Calculated properties

Within DFT (r2SCAN), MgHf3B8 (P6/mmm) is found to have an energy of formation of -0.83 eV/atom. Co₃₁Cu₆Ge₂Pt₉ (P3m1, #156) was studied in DFT (r2SCAN), where its energy of formation equals -0.06 eV/atom. Within DFT (r2SCAN), BaNi₂P₄ (Cccm, #66) is found to have an energy of formation of -0.73 eV/atom. Cs₂Te₂ (Cmce, #64) was studied in r2SCAN+rVV10, where its energy of formation equals -1.04 eV/atom. Within DFT (r2SCAN), O₃Rb₂Sn₂ (R3̄m, #166) is found to have an energy of formation of -1.57 eV/atom. Within r2SCAN+rVV10, Ag₇Cl₄₂LiRb₁₃Tb₇ (R3, #146) is found to have an energy of formation of -2.16 eV/atom. WMo2N3 (P4/mmm) was studied in DFT (r2SCAN), where its energy of formation equals -0.46 eV/atom. Within DFT (r2SCAN), Al₄RaRh (Cmcm, #63) is found to have an energy of formation of -0.29 eV/atom. Within DFT (r2SCAN), CuIr₆Sc (Fm3̄m, #225) is found to have an energy of formation of -0.18 eV/atom. Within r2SCANh, SiTe₁₅Zn₁₆ (I4̄3m, #217) is found to have an energy of formation of -0.50 eV/atom. Cu₂Se₄SiZn (Pc, #7) was studied in DFT (r2SCAN), where its energy of formation equals -0.49 eV/atom. Within DFT (r2SCAN), GaN₂Pb₂Zr₄ (P3m1, #156) is found to have an energy of formation of -1.00 eV/atom. Nb₂O₆Ta (P2₁/c, #14) was studied in DFT (r2SCAN), where its energy of formation equals -2.81 eV/atom. C₃HfNbTa (Imm2, #44) was studied in DFT (r2SCAN), where its energy of formation equals -0.82 eV/atom. PtTlPb (P4/nmm) was studied in r2SCAN+rVV10, where its energy of formation equals -0.17 eV/atom. Gd₄O₄Se₃V (P2/m, #10) was studied in DFT (r2SCAN), where its energy of formation equals -2.94 eV/atom.